Calculated properties

We ran RPBE//rev-vdW-DF2 on Ir(Me-amd)(CO)2 adsorbed on Ir(111) precovered with 15.5 Zn per nm² (1.61 nm² cell, Me-amd: N,N'-dimethylacetamidinate) (remark: the same calculation in rev-vdW-DF2 missed its lab check on clean surfaces) and found that its chemisorption or physisorption energy (negative if bound) is 0.57 eV and its E_ads − E_ads(clean surface), positive if weaker is 2.03 eV.
When SiH(CH3)3 adsorbed on Ru(0001) precovered with 5.9 Cl per nm² (1.02 nm² cell) is calculated with r2SCAN+rVV10//rev-vdW-DF2 (remark: the same calculation in rev-vdW-DF2 missed its lab check on clean surfaces), the chemisorption or physisorption energy (negative if bound) is -0.86 eV.
We ran rev-vdW-DF2 on CH3CH(CH3)OH on the (110) surface of molybdenum precovered with 5.3 iodine atoms per nm² (surface cell area 1.12 nm²) (remark: this method missed its lab check on clean surfaces) and found that its chemisorption or physisorption energy (negative if bound) is -0.72 eV and its E_ads − E_ads(clean surface), positive if weaker is 0.31 eV.
When Rh(hfac)(CO)2 adsorbed on Rh(211) precovered with 4.5 Si per nm² (1.78 nm² cell, hfac: hexafluoroacetylacetonate) is calculated with optB88-vdW//rev-vdW-DF2 (remark: the same calculation in rev-vdW-DF2 missed its lab check on clean surfaces), the chemisorption or physisorption energy (negative if bound) is -3.33 eV.